Crystal & Space group & Method & Result \\
\hline
PbAl$_{2}$(SeO$_{3}$)$_{4}$ & P1, #1 & r2SCAN meta-GGA & nearest neighbours (Se–O) 1.68 Å; nearest neighbours (Al–O) 1.87 Å; nearest neighbours (Pb–O) 2.53 Å \\
Ba$_{2}$SiP$_{3}$ & Cmce, #64 & r2SCAN+rVV10 & nearest neighbours (Si–P) 2.18 Å; nearest neighbours (Ba–P) 3.18 Å \\